First-principles data

With r2SCAN on HSE06 geometries, we obtain for the (H_i–V_O) defect complex in baddeleyite-type HfO2 (charge -2, spin 1/2, on the O site with 4 Hf at a mean 2.20 Å, about C1 symmetry, nucleus: H with 3 Hf at 1.96 to 2.49 Å and 1 O at 2.21 Å, part of the defect, 3.56 Å from the atom with the most spin) an A_iso(¹H) of 5.04 MHz, an electron–nuclear dipolar coupling A_dip of ¹H (A∥ = A_iso + 2A_dip) of 2.02 MHz and a site spin magnetisation (Voronoi-cell integration) of 0.012 electrons. With r2SCAN on HSE06 geometries, we obtain for the (H_i–Cl_O) defect complex in alpha-Al2O3 (charge +1, spin 1/2, about C1 symmetry, nucleus: H with 2 Al at 1.83 to 1.93 Å and 6 O at 2.00 to 2.09 Å, part of the defect and with the most spin) (remark: this charge is never the stable one) an A_iso(¹H) of 1416 MHz, an electron–nuclear dipolar coupling A_dip of ¹H (A∥ = A_iso + 2A_dip) of 9.80 MHz and a site spin magnetisation (Voronoi-cell integration) of 0.637 electrons. With r2SCAN on HSE06 geometries, we obtain for Cl on C's site next to interstitial H in 4H-SiC (space group P63mc) (4H polytype, charge -1, spin 1/2, on the hexagonal site of C, about C1 symmetry, nucleus: H with 1 Si at 1.49 Å, part of the defect, 5.26 Å from the atom with the most spin) an A_iso(¹H) of -0.24 MHz, an electron–nuclear dipolar coupling A_dip of ¹H (A∥ = A_iso + 2A_dip) of 0.27 MHz and a site spin magnetisation (Voronoi-cell integration) of 0.000 electrons. Calculations on the (H_i–Au_Si) defect complex in diamond cubic Si (charge 0, spin 1, about Cs symmetry, nucleus: H with 1 Si at 1.69 Å and 1 Au at 1.71 Å, part of the defect, 1.71 Å from the atom with the most spin) with r2SCAN on HSE06 geometries (remark: the ground state is unsure) yield an A_iso(¹H) of -13.2 MHz, an electron–nuclear dipolar coupling A_dip of ¹H (A∥ = A_iso + 2A_dip) of 1.28 MHz and a site spin magnetisation (Voronoi-cell integration) of 0.046 electrons.